Computed values

Compound & System & Method & Remark & log10 of the forward reaction rate per site in s⁻¹ at unit coverages and 200 °C & log10 of the forward reaction rate per site in s⁻¹ at unit coverages and 300 °C & log10 of the forward reaction rate per site in s⁻¹ at unit coverages and 400 °C & lg(k$_{rev}$/s⁻¹) at 300 °C, site-normalised, unit coverages \\
\hline
reaction Rh(cod)(Cp)* + H* → Rh(cod)* + CpH* on Rh(100) & cod: 1,5-cyclooctadiene & harmonic transition-state theory on optB88-vdW//rev-vdW-DF2 & the same calculation in rev-vdW-DF2 missed its lab check on barriers; the path may rise further; only an estimate, as no saddle converged & 10.1 & 10.4 & 10.7 & -4.6 \\